Relaxed structures from a DFT study of interstitial H near the interface of HfO2 on In-terminated InP(001)

They can include metastable forms and reference structures, such as a clean host or a free molecule. Learned potentials proposed many of the starting structures, and made any amorphous part.

A periodic cell (H3Hf40In48O91P40, charge +1), relaxed in r2SCAN:
222
Lattice="11.8136 0 0 0 11.8136 0 -0.8021 0.7051 27.9106" pbc="T T T"
In 9.139 5.574 0.141
H 9.543 10.49 0.144
O 1.351 1.591 0.225
In 11.67 8.842 0.178
In 5.251 9.213 0.187
In 8.71 0.143 0.614
In 11.428 3.022 0.61
In 2.729 0.113 1.123
P 7.145 4.505 1.493
P 1.349 4.674 1.542
P 3.981 7.538 1.641
P 10.022 7.506 1.594
P 6.903 10.483 1.74
P 4.323 1.88 1.856
P 1.032 10.339 1.975
P 9.979 1.669 2.159
In 0.108 6.361 2.833
In 5.611 6.047 2.987
In 8.449 8.995 3.129
In 2.639 3.275 3.231
In 5.573 0.143 3.314
In 8.296 3.109 3.314
In 2.659 8.938 3.347
In 11.481 0.112 3.458
H 10.494 5.265 4.112
P 7.016 7.486 4.617
P 1.23 1.673 4.719
P 4.182 4.678 4.671
P 9.916 10.4 4.723
P 6.983 1.593 4.843
P 1.135 7.51 4.81
P 4.073 10.491 4.776
P 9.746 4.415 4.979
In 5.512 3.143 6.228
In 2.681 6.041 6.219
In 5.581 8.973 6.179
In 11.411 9.005 6.23
In 8.525 11.92 6.239
In 2.603 0.162 6.258
In 11.524 3.027 6.264
In 8.383 6.123 6.306
P 10.01 1.568 7.715
P 4.059 1.669 7.704
P 1.138 4.604 7.66
P 9.964 7.532 7.706
P 4.09 7.551 7.708
P 7.055 10.431 7.682
P 1.092 10.489 7.69
P 6.968 4.582 7.757
In 5.578 11.966 9.083
In 2.581 3.149 9.176
In 8.518 3.083 9.154
In 11.473 6.071 9.161
In 2.573 9.017 9.176
In 8.526 8.998 9.222
In 5.511 6.073 9.251
In 11.464 11.925 9.256
P 7.042 1.578 10.597
P 9.999 4.574 10.588
P 4.094 10.534 10.555
P 1.12 1.687 10.651
P 3.969 4.642 10.71
P 7.05 7.523 10.682
P 1.089 7.557 10.667
P 10.039 10.392 10.735
In 5.503 3.068 11.987
In 5.553 9.08 12.047
In 2.656 12.025 12.032
In -0.285 3.242 12.134
In 8.55 6 12.123
In 8.509 11.89 12.09
In 2.477 6.125 12.258
In 11.455 8.896 12.338
P 9.975 1.682 13.426
P 6.965 4.506 13.448
P 1.294 10.524 13.517
P 4.125 1.634 13.604
P 4.073 7.704 13.561
P 6.999 10.486 13.597
P 9.96 7.322 13.747
P 0.913 4.762 13.791
In 11.348 11.877 14.689
In 2.799 3.429 14.752
In 5.607 6.13 14.8
In 8.31 2.908 14.855
In 8.387 8.89 15
In 2.95 9.385 15.107
In 5.748 12.124 15.094
O 10.165 10.2 15.163
O 3.968 5.068 15.585
In 11.005 6.013 15.786
O 7.226 1.494 15.931
O 9.487 4.33 15.883
O 7.081 7.177 15.882
O 4.461 10.623 16.027
H 2.114 8.957 16.546
O -0.401 7.957 16.719
O -0.196 11.841 16.75
O 2.494 3.09 16.808
Hf 10.705 9.877 17.044
O 0.951 5.668 17.128
O 8.612 9.056 17.155
Hf 3.128 5.129 17.426
O 5.06 1.17 17.575
O 6.996 3.641 17.685
Hf 8.928 4.103 17.786
O 3 7.133 17.839
O 6.815 11.254 17.783
O 9.103 2.061 17.905
O -0.069 2.853 17.943
O 10.254 5.781 17.917
Hf 7.188 7.414 17.867
Hf 4.835 10.872 17.955
Hf 7.102 1.536 18.141
Hf 3.397 2.034 18.233
Hf 0.979 7.574 18.213
O 4.397 3.873 18.337
O 5.819 8.82 18.268
O 0.577 9.567 18.34
O 9.749 11.148 18.314
Hf 10.923 1.1 18.367
O 5.464 6.324 18.352
O 2.931 11.803 18.415
Hf 0.069 4.575 18.796
O 7.843 5.62 18.936
Hf 8.107 10.196 19.02
O 2.043 4.87 19.201
Hf 5.985 4.579 19.435
Hf 4.248 7.683 19.411
O 8.499 8 19.4
O 3.982 9.794 19.532
O 9.924 4.174 19.609
O 0.45 11.925 19.604
Hf 1.866 10.464 19.663
O 6.294 2.603 19.832
O -0.208 6.876 19.872
O 2.143 8.205 19.936
O 7.73 12.29 19.89
Hf 9.52 6.354 20.005
O 3.089 2.496 20.149
O 10.398 1.523 20.507
O 4.156 5.627 20.505
O 6.798 9.839 20.624
O 9.502 10.148 20.605
O 5.011 12.133 20.659
O 0.317 4.074 20.783
Hf 2.325 4.322 21.151
Hf 10.954 11.5 21.238
O 0.546 9.919 21.339
Hf 6.781 1.427 21.397
O 4.852 8.017 21.375
Hf 4.97 10.24 21.414
Hf 10.252 3.316 21.469
O 6.501 5.018 21.48
O 2.832 11.119 21.479
O 9.315 5.25 21.733
Hf 0.991 7.814 21.695
Hf 3.401 1.283 21.753
O 8.246 2.772 22.034
Hf 8.21 9.923 22.114
O 1.991 2.703 22.312
O 1.837 6.005 22.343
Hf 5.021 6.154 22.323
O 5.025 2.131 22.526
O 8.21 8.002 22.505
O 6.734 11.444 22.604
O 0.434 12.295 22.603
O 9.671 11.25 22.828
O -0.469 7.74 22.925
O 2.311 8.78 22.959
O 3.928 4.555 23.086
Hf 7.866 4.641 23.146
Hf 1.629 10.71 23.24
O -0.584 3.441 23.262
O 4.631 10.226 23.401
O 2.739 0.771 23.741
Hf 0.781 2.086 23.892
O 6.523 6.081 23.857
O 4.037 6.824 24.128
O 9.092 5.98 24.31
O 8.046 9.88 24.265
O -0.056 10.047 24.286
Hf 4.638 3.021 24.404
O 6.583 3.288 24.355
Hf 2.237 5.686 24.382
O 8.99 3.457 24.547
Hf 8.05 7.778 24.483
Hf 6.259 10.931 24.598
O 10.835 0.955 24.731
O 2.182 3.607 24.686
Hf 3.744 8.839 24.741
O 0.204 5.928 24.782
O 5.995 8.492 24.754
Hf 9.884 10.83 24.788
O 5.22 0.933 24.924
Hf -0.109 8.064 24.884
Hf 10.456 4.692 25.117
O 2.458 10.389 25.102
O 1.971 7.635 25.257
O 7.976 12.082 25.269
O 9.807 8.605 25.392
Hf 7.872 2.193 25.619
Hf 5.495 6.576 25.701
Hf 3.405 12.105 25.758
O 1.436 1.253 25.885
O -0.075 3.282 25.912
O 5 4.641 25.966
O 4.841 10.463 26.071
O 3.72 2.402 26.399
O 7.336 6.919 26.393
Hf -0.581 1.207 26.617
Hf 1.854 3.307 26.675
O 2.278 5.261 26.652
O 4.182 7.837 26.653
O 10.679 11.097 26.734
O 9.466 2.092 26.995
O 9.775 5.063 27.083
O 0.21 8.197 27.063
O 6.766 2.272 27.309
In 2.045 7.205 27.447
O 3.12 11.563 27.721
In 5.126 3.471 27.796

A periodic cell (H3Hf40In48O91P40, net moment 1 μB), relaxed in r2SCAN:
222
Lattice="11.8136 0 0 0 11.8136 0 -0.8021 0.7051 27.9106" pbc="T T T"
In 9.261 5.421 0.142
O 1.32 1.671 0.202
In 11.652 8.831 0.179
In 5.282 9.244 0.243
In 8.67 0.16 0.599
In 11.413 3.135 0.66
In 2.702 0.139 1.114
P 7.062 4.565 1.497
P 1.364 4.74 1.606
P 9.958 7.553 1.579
P 3.964 7.58 1.655
P 6.895 10.529 1.806
P 4.28 1.898 1.871
P 1.002 10.374 1.965
P 9.971 1.673 2.133
In 0.04 6.428 2.824
In 5.539 6.035 3.008
In 8.263 3.136 3.248
In 8.466 9.029 3.153
In 5.533 0.183 3.345
In 2.63 3.303 3.269
In 2.626 8.978 3.346
In 11.448 0.127 3.466
H 10.5 5.267 4.132
P 6.989 7.504 4.612
P 1.197 1.691 4.735
P 4.142 4.7 4.742
P 6.976 1.637 4.846
P 1.106 7.546 4.819
P 9.903 10.436 4.776
P 4.046 10.51 4.8
P 9.711 4.417 4.96
In 5.504 3.163 6.249
In 2.628 6.07 6.245
In 5.566 8.981 6.18
In 2.576 0.185 6.27
In 11.484 3.047 6.267
In 8.36 6.139 6.289
In 11.402 9.029 6.256
In 8.498 11.959 6.255
P 9.988 1.592 7.745
P 4.045 1.683 7.72
P 1.097 4.618 7.681
P 9.944 7.54 7.712
P 4.068 7.57 7.725
P 7.034 10.45 7.691
P 1.08 10.511 7.721
P 6.961 4.606 7.776
In 5.559 11.978 9.095
In 8.501 3.107 9.175
In 2.561 3.167 9.179
In 11.444 6.086 9.178
In 2.564 9.036 9.194
In 8.509 9.012 9.22
In 5.494 6.091 9.258
In 11.446 11.946 9.273
P 7.027 1.589 10.612
P 9.984 4.588 10.617
P 4.086 10.548 10.58
P 1.111 1.703 10.668
P 3.955 4.652 10.721
P 7.038 7.538 10.694
P 1.077 7.568 10.68
P 10.024 10.4 10.745
In 5.488 3.077 11.999
In 2.647 12.04 12.047
In 8.537 6.019 12.139
In 5.549 9.093 12.062
In 8.494 11.897 12.1
In -0.295 3.253 12.15
In 2.467 6.137 12.267
In 11.445 8.907 12.346
P 9.97 1.682 13.435
P 6.956 4.514 13.456
P 1.292 10.53 13.529
P 4.118 1.641 13.625
P 4.068 7.712 13.572
P 6.992 10.497 13.618
P 0.91 4.769 13.807
P 9.957 7.331 13.76
In 11.347 11.881 14.702
In 2.795 3.437 14.771
In 5.607 6.142 14.808
In 8.303 2.911 14.856
In 8.391 8.901 15.012
In 2.951 9.392 15.121
In 5.738 12.131 15.123
O 10.171 10.201 15.177
O 3.975 5.069 15.591
In 11.027 6.012 15.787
O 7.24 1.487 15.935
O 9.498 4.323 15.873
O 7.086 7.186 15.882
O 4.467 10.612 16.051
H 2.108 8.952 16.55
O -0.378 7.952 16.724
O 2.515 3.091 16.825
O -0.172 11.827 16.758
O 0.984 5.666 17.131
Hf 10.727 9.868 17.054
O 8.629 9.045 17.163
Hf 3.166 5.133 17.446
O 5.08 1.161 17.571
O 7.02 3.629 17.684
Hf 8.951 4.09 17.777
O 3.026 7.139 17.843
O 6.835 11.244 17.792
O 9.125 2.047 17.905
O -0.045 2.837 17.94
O 10.28 5.765 17.901
Hf 7.21 7.407 17.87
Hf 4.856 10.864 17.979
Hf 7.124 1.526 18.149
Hf 3.421 2.028 18.243
Hf 1.004 7.567 18.221
O 4.426 3.861 18.344
O 5.48 6.311 18.337
O 5.846 8.81 18.286
O 9.771 11.136 18.322
Hf 10.946 1.088 18.379
O 0.599 9.558 18.352
O 2.955 11.797 18.431
Hf 0.1 4.562 18.789
O 7.867 5.612 18.925
Hf 8.126 10.186 19.037
O 2.073 4.869 19.207
Hf 6.012 4.576 19.44
Hf 4.272 7.673 19.425
O 8.522 7.987 19.405
O 4.003 9.784 19.546
O 9.953 4.162 19.592
O 0.478 11.914 19.611
Hf 1.891 10.449 19.681
O 6.311 2.594 19.832
O -0.187 6.858 19.864
O 2.166 8.192 19.946
O 7.747 12.281 19.896
Hf 9.549 6.339 19.999
O 3.113 2.489 20.156
O 10.418 1.499 20.5
O 4.191 5.64 20.497
O 6.823 9.829 20.636
O 9.521 10.138 20.615
O 5.028 12.12 20.657
O 0.343 4.062 20.772
Hf 2.347 4.319 21.163
O 0.574 9.908 21.342
Hf 10.983 11.481 21.251
Hf 6.791 1.418 21.403
O 4.875 8.019 21.386
Hf 4.998 10.231 21.44
Hf 10.263 3.294 21.451
O 6.528 5.018 21.472
O 2.865 11.1 21.502
O 9.342 5.236 21.714
Hf 1.022 7.802 21.717
Hf 3.416 1.274 21.763
O 8.262 2.76 22.01
Hf 8.233 9.914 22.135
O 2.018 2.698 22.317
O 1.874 5.998 22.348
Hf 5.054 6.156 22.334
O 5.039 2.118 22.531
O 8.225 8 22.524
O 6.744 11.43 22.609
O 0.466 12.276 22.608
O 9.702 11.232 22.836
O -0.45 7.747 22.928
O 2.321 8.764 22.987
O 3.959 4.558 23.066
Hf 7.886 4.639 23.145
O -0.547 3.402 23.21
Hf 1.659 10.697 23.266
O 4.67 10.192 23.429
O 2.753 0.767 23.76
Hf 0.819 2.069 23.913
O 6.554 6.08 23.856
O 4.081 6.832 24.134
O 6.594 3.306 24.343
O 9.137 5.967 24.271
O 8.071 9.874 24.288
O -0.021 10.036 24.31
Hf 4.643 3.02 24.42
Hf 2.306 5.677 24.403
O 9.014 3.443 24.502
Hf 8.096 7.758 24.51
Hf 6.287 10.935 24.622
O 10.881 0.921 24.731
O 2.283 3.587 24.686
O 0.279 5.924 24.724
O 6.044 8.473 24.81
Hf 3.784 8.825 24.797
Hf 9.916 10.824 24.803
O 5.234 0.931 24.933
Hf -0.066 8.05 24.897
Hf 10.539 4.66 25.008
O 2.497 10.381 25.123
O 7.992 12.108 25.221
O 2.016 7.629 25.296
O 9.847 8.596 25.397
Hf 7.888 2.211 25.606
Hf 5.555 6.571 25.734
O 0.013 3.202 25.758
Hf 3.428 12.099 25.795
O 1.478 1.21 25.941
O 4.978 4.643 25.936
O 4.876 10.458 26.108
O 3.749 2.397 26.434
O 7.412 6.836 26.399
Hf -0.585 1.234 26.625
Hf 1.877 3.288 26.675
O 2.26 5.248 26.67
O 4.226 7.809 26.682
O 10.661 11.116 26.76
O 10.013 5.043 26.927
O 9.471 2.113 26.956
O 0.226 8.207 27.067
O 6.761 2.303 27.293
In 2.048 7.192 27.486
In 5.127 3.507 27.813
O 3.146 11.578 27.758
H 8.575 11.22 27.878

A periodic cell (H3Hf40In48O91P40, net moment 1 μB), relaxed in r2SCAN:
222
Lattice="11.8136 0 0 0 11.8136 0 -0.8021 0.7051 27.9106" pbc="T T T"
In 9.248 5.45 0.125
O 1.303 1.664 0.199
In 11.629 8.814 0.224
In 5.273 9.265 0.238
H 9.579 10.506 0.274
In 8.77 0.228 0.581
In 11.523 3.19 0.726
In 2.698 0.143 1.119
P 7.088 4.559 1.471
P 9.974 7.5 1.617
P 3.906 7.615 1.593
P 1.322 4.871 1.704
P 6.907 10.618 1.715
P 4.265 1.931 1.843
P 0.989 10.392 1.962
P 10.009 1.758 2.145
In 5.444 6.006 2.856
In 8.514 9.115 2.997
In 2.624 3.346 3.248
In 11.513 6.144 3.181
In 5.558 0.231 3.302
In 8.345 3.247 3.295
In 2.587 8.969 3.33
In 11.452 0.159 3.456
P 6.787 7.712 4.335
P 1.226 1.708 4.72
P 9.995 4.65 4.706
P 4.162 4.73 4.729
P 7.028 1.674 4.807
P 1.11 7.538 4.806
P 9.911 10.436 4.753
P 4.054 10.538 4.751
H 7.58 6.746 5.024
In 2.612 0.214 6.248
In 8.53 0.169 6.227
In 11.489 3.113 6.174
In 5.536 3.174 6.197
In 2.636 6.097 6.238
In 5.537 9.042 6.193
In 11.472 9.061 6.216
In 8.838 5.802 6.592
P 10.025 1.633 7.697
P 4.09 1.709 7.704
P 1.116 4.626 7.671
P 4.097 7.578 7.724
P 1.119 10.543 7.713
P 7.067 10.469 7.674
P 6.999 4.583 7.784
P 10.046 7.62 7.781
In 5.585 11.99 9.083
In 8.539 3.068 9.201
In 2.588 3.179 9.159
In 11.532 6.098 9.225
In 8.511 9.044 9.244
In 2.595 9.06 9.186
In 11.472 11.983 9.242
In 5.54 6.122 9.255
P 7.048 1.579 10.627
P 10.012 4.598 10.613
P 4.114 10.564 10.579
P 1.138 1.72 10.658
P 3.992 4.664 10.699
P 1.133 7.598 10.706
P 7.066 7.551 10.709
P 10.057 10.43 10.735
In 5.507 3.085 11.996
In 2.664 12.052 12.042
In -0.268 3.26 12.149
In 8.563 6.017 12.145
In 5.564 9.106 12.071
In 8.523 11.897 12.117
In 2.512 6.138 12.273
In -0.352 8.926 12.351
P 9.995 1.692 13.441
P 6.973 4.518 13.456
P 1.31 10.547 13.529
P 4.138 1.647 13.62
P 4.095 7.717 13.582
P 7.009 10.502 13.627
P 0.934 4.78 13.8
P 9.977 7.338 13.759
In 11.362 11.886 14.713
In 2.808 3.437 14.768
In 5.618 6.134 14.821
In 8.315 2.909 14.857
In 8.4 8.896 15.016
In 2.955 9.392 15.122
In 5.742 12.13 15.133
O 10.184 10.201 15.174
O 3.981 5.069 15.599
In 11.019 6.012 15.797
O 7.243 1.492 15.934
O 9.499 4.325 15.879
O 7.102 7.175 15.887
O 4.463 10.615 16.052
H 2.098 8.941 16.537
O -0.389 7.948 16.729
O 2.508 3.086 16.818
O -0.168 11.827 16.767
O 0.968 5.658 17.134
Hf 10.725 9.87 17.056
O 8.627 9.047 17.162
Hf 3.148 5.125 17.447
O 5.071 1.162 17.567
O 7.007 3.631 17.684
Hf 8.938 4.094 17.783
O 3.012 7.132 17.842
O 6.826 11.246 17.781
O 9.118 2.052 17.908
O 10.266 5.766 17.911
Hf 7.201 7.404 17.876
O -0.045 2.832 17.951
Hf 4.847 10.863 17.984
Hf 7.116 1.527 18.147
Hf 3.408 2.021 18.241
Hf 0.991 7.557 18.228
O 4.409 3.857 18.348
O 5.473 6.309 18.339
O 5.836 8.809 18.277
O 9.759 11.141 18.313
Hf 10.938 1.087 18.387
O 0.594 9.551 18.35
O 2.945 11.791 18.431
Hf 0.084 4.559 18.8
O 7.854 5.608 18.938
Hf 8.116 10.186 19.027
O 2.056 4.867 19.214
Hf 5.995 4.571 19.444
Hf 4.259 7.666 19.424
O 8.511 7.984 19.402
O 3.99 9.775 19.542
O 9.939 4.156 19.597
O 0.468 11.905 19.615
Hf 1.88 10.44 19.683
O 6.301 2.588 19.831
O -0.202 6.852 19.872
O 2.153 8.181 19.949
O 7.734 12.275 19.89
Hf 9.53 6.336 20.015
O 3.093 2.482 20.153
O 10.406 1.49 20.503
O 4.176 5.638 20.493
O 6.809 9.822 20.622
O 9.512 10.132 20.602
O 5.01 12.108 20.643
O 0.325 4.056 20.781
Hf 2.33 4.308 21.171
O 0.558 9.895 21.34
Hf 10.97 11.471 21.256
Hf 6.77 1.403 21.398
O 4.864 8.013 21.383
Hf 4.985 10.222 21.441
Hf 10.245 3.285 21.457
O 6.505 5 21.474
O 2.85 11.084 21.503
O 9.318 5.218 21.719
Hf 0.998 7.789 21.717
Hf 3.391 1.26 21.757
O 8.244 2.738 22.02
Hf 8.221 9.895 22.118
O 1.994 2.682 22.316
Hf 5.032 6.147 22.332
O 1.849 5.985 22.356
O 5.016 2.099 22.521
O 8.223 7.974 22.492
O 6.719 11.406 22.601
O 0.454 12.261 22.612
O 9.681 11.222 22.832
O -0.477 7.721 22.919
O 2.291 8.744 22.996
O 3.934 4.543 23.051
O -0.58 3.385 23.221
Hf 7.864 4.617 23.152
Hf 1.644 10.68 23.27
O 4.633 10.178 23.425
O 2.746 0.761 23.759
O 6.537 6.074 23.845
Hf 0.792 2.054 23.918
O 4.056 6.818 24.128
O 6.558 3.296 24.323
O 9.114 5.937 24.277
O 8.055 9.846 24.255
O -0.043 10.014 24.294
Hf 4.609 3.005 24.405
Hf 2.273 5.669 24.409
O 8.977 3.418 24.532
Hf 8.074 7.737 24.482
Hf 6.266 10.886 24.614
O 10.861 0.898 24.732
O 2.25 3.583 24.682
O 0.243 5.903 24.738
O 6.027 8.474 24.791
Hf 3.752 8.807 24.808
Hf 9.895 10.795 24.802
O 5.243 0.915 24.932
Hf -0.096 8.033 24.893
Hf 10.503 4.633 25.041
O 2.471 10.371 25.127
O 1.988 7.606 25.31
O 7.965 12.036 25.265
O 9.815 8.573 25.37
Hf 7.824 2.159 25.578
Hf 5.533 6.563 25.727
O -0.019 3.177 25.767
Hf 3.42 12.089 25.785
O 1.458 1.196 25.934
O 4.943 4.637 25.923
O 4.848 10.441 26.099
O 3.736 2.383 26.407
O 7.396 6.833 26.377
Hf -0.614 1.204 26.628
Hf 1.861 3.262 26.671
O 2.207 5.223 26.696
O 4.218 7.79 26.667
O 10.663 11.075 26.746
O 9.404 2.013 26.939
O 9.983 5.004 26.975
O 0.163 8.197 27.05
O 6.75 2.309 27.277
In 1.953 7.165 27.505
In 5.119 3.504 27.798
O 3.138 11.597 27.752

A periodic cell (H3Hf40In48O91P40, charge -1), relaxed in r2SCAN:
222
Lattice="11.8136 0 0 0 11.8136 0 -0.8021 0.7051 27.9106" pbc="T T T"
In 9.329 5.263 0.124
O 1.268 1.695 0.201
In 11.709 8.729 0.262
In 5.332 9.322 0.317
In 8.784 0.581 0.707
In 11.562 3.41 0.778
In 2.693 0.175 1.134
H 9.945 10.801 1.209
P 6.983 4.67 1.498
P 9.952 7.483 1.584
P 3.98 7.664 1.651
P 6.984 10.768 1.651
P 1.429 4.986 1.777
P 4.244 1.961 1.861
P 1.005 10.425 1.983
P 10.139 1.954 2.268
In 9.117 9.658 2.518
In 5.456 6.043 2.99
In 11.507 6.216 3.194
In 5.615 0.319 3.309
In 2.663 3.404 3.298
In 8.359 3.427 3.284
In 2.632 9.037 3.353
In 11.536 0.252 3.515
H 7.718 8.316 4.1
P 9.982 4.782 4.745
P 1.262 1.808 4.787
P 7.056 1.793 4.799
P 4.146 4.779 4.824
P 6.838 7.429 4.775
P 1.122 7.619 4.816
P 9.954 10.548 4.79
P 4.117 10.604 4.755
In 8.514 0.262 6.221
In 11.441 3.219 6.179
In 5.534 9.088 6.249
In 11.463 9.102 6.246
In 2.648 0.266 6.263
In 5.56 3.238 6.259
In 2.602 6.165 6.279
In 8.51 6.155 6.277
P 10.023 1.694 7.709
P 4.103 1.754 7.739
P 1.096 4.677 7.7
P 9.987 7.639 7.729
P 7.076 10.541 7.689
P 1.129 10.597 7.72
P 7.038 4.674 7.774
P 4.069 7.637 7.77
In 5.592 12.035 9.115
In 2.576 3.224 9.169
In 8.534 3.154 9.178
In 5.54 6.145 9.245
In 11.458 6.15 9.19
In 2.566 9.104 9.22
In 8.533 9.084 9.223
In 11.47 12.032 9.24
P 7.065 1.636 10.633
P 10.006 4.636 10.634
P 4.112 10.599 10.599
P 1.135 1.756 10.676
P 3.989 4.699 10.713
P 1.092 7.618 10.704
P 7.068 7.593 10.698
P 10.061 10.468 10.74
In 5.502 3.111 12
In 8.545 6.053 12.145
In 5.564 9.124 12.072
In 8.519 11.929 12.114
In 2.655 12.079 12.056
In -0.283 3.287 12.16
In 2.489 6.167 12.264
In 11.447 8.947 12.356
P 9.996 1.703 13.462
P 6.967 4.538 13.467
P 1.304 10.563 13.544
P 4.141 1.663 13.632
P 4.085 7.734 13.581
P 7.013 10.515 13.632
P 0.932 4.797 13.816
P 9.97 7.348 13.773
In 11.351 11.886 14.738
In 2.804 3.446 14.775
In 5.602 6.149 14.821
In 8.293 2.908 14.858
In 8.392 8.901 15.028
In 2.949 9.4 15.13
In 5.735 12.125 15.141
O 10.179 10.199 15.199
O 3.982 5.068 15.614
In 11.028 5.995 15.799
O 7.242 1.479 15.948
O 9.5 4.307 15.884
O 7.09 7.178 15.894
O 4.47 10.605 16.072
H 2.111 8.935 16.553
O -0.377 7.923 16.74
O 2.521 3.07 16.825
O -0.159 11.796 16.791
Hf 10.73 9.841 17.073
O 0.982 5.631 17.153
O 8.634 9.02 17.178
Hf 3.167 5.102 17.468
O 5.078 1.136 17.593
O 7.016 3.597 17.699
Hf 8.946 4.062 17.786
O 6.836 11.218 17.801
O 9.131 2.019 17.922
O 10.278 5.734 17.917
O 3.02 7.109 17.857
Hf 7.212 7.377 17.884
O -0.015 2.785 17.975
Hf 4.855 10.84 18.007
Hf 7.127 1.497 18.164
Hf 0.999 7.527 18.244
Hf 3.409 1.995 18.252
O 5.481 6.277 18.337
O 5.853 8.782 18.303
O 9.769 11.103 18.341
Hf 10.949 1.048 18.414
O 4.422 3.821 18.36
O 0.6 9.52 18.37
O 2.952 11.763 18.454
Hf 0.099 4.523 18.807
O 7.864 5.576 18.942
Hf 8.119 10.153 19.056
O 2.07 4.827 19.23
Hf 4.273 7.634 19.437
O 8.524 7.949 19.416
Hf 6.005 4.54 19.456
O 9.952 4.113 19.59
O 3.999 9.743 19.559
O 0.481 11.87 19.645
Hf 1.889 10.401 19.707
O 6.313 2.555 19.849
O -0.192 6.813 19.882
O 7.739 12.238 19.91
Hf 9.54 6.296 20.022
O 2.164 8.148 19.964
O 3.111 2.444 20.168
O 10.405 1.432 20.518
O 4.201 5.609 20.489
O 9.514 10.094 20.629
O 6.821 9.786 20.653
O 5.019 12.061 20.661
O 0.328 4.023 20.792
Hf 2.331 4.264 21.191
Hf 10.978 11.414 21.284
Hf 6.766 1.358 21.417
Hf 10.239 3.23 21.448
O 4.877 7.979 21.395
O 0.568 9.85 21.353
O 6.517 4.956 21.481
Hf 4.995 10.178 21.472
O 2.861 11.037 21.534
O 9.322 5.164 21.713
Hf 1.015 7.745 21.735
Hf 3.388 1.216 21.773
O 8.249 2.687 22.036
Hf 8.233 9.851 22.157
O 1.987 2.629 22.323
Hf 5.045 6.109 22.34
O 1.885 5.952 22.351
O 5.008 2.043 22.542
O 8.231 7.932 22.517
O 6.732 11.365 22.637
O 0.461 12.191 22.647
O -0.463 7.697 22.932
O 9.705 11.155 22.873
O 3.932 4.504 23.049
O 2.301 8.704 23.016
O -0.587 3.274 23.197
Hf 7.865 4.566 23.168
Hf 1.659 10.626 23.311
O 4.652 10.125 23.457
O 2.753 0.731 23.796
O 6.553 6.038 23.846
Hf 0.804 1.975 23.948
O 4.092 6.796 24.119
O 9.137 5.875 24.246
O 6.531 3.271 24.302
O 8.075 9.786 24.295
Hf 4.579 2.962 24.427
Hf 2.329 5.619 24.427
O -0.016 9.956 24.355
Hf 8.113 7.668 24.515
O 8.955 3.358 24.582
O 2.263 3.525 24.684
O 0.307 5.845 24.663
Hf 6.285 10.827 24.658
O 10.873 0.804 24.793
Hf 10.565 4.564 24.947
Hf -0.057 7.959 24.917
O 6.05 8.436 24.851
Hf 3.772 8.757 24.852
Hf 9.916 10.723 24.857
O 5.271 0.891 24.986
O 2.498 10.33 25.159
O 2.025 7.548 25.316
O 7.942 11.976 25.313
O 9.851 8.495 25.395
Hf 7.746 2.116 25.568
O -0.008 3.053 25.7
Hf 5.569 6.523 25.746
Hf 3.43 12.056 25.836
O 4.886 4.62 25.881
O 1.462 1.109 26.006
O 4.861 10.398 26.147
O 3.723 2.358 26.431
O 7.442 6.725 26.369
Hf -0.649 1.17 26.689
Hf 1.834 3.216 26.677
O 2.201 5.175 26.713
O 4.216 7.704 26.687
O 10.281 4.974 26.833
O 10.544 11.037 26.843
O 9.315 1.892 26.982
O 0.27 8.187 27.053
O 6.73 2.469 27.269
In 2.045 7.131 27.544
In 5.055 3.59 27.826
O 3.167 11.606 27.805
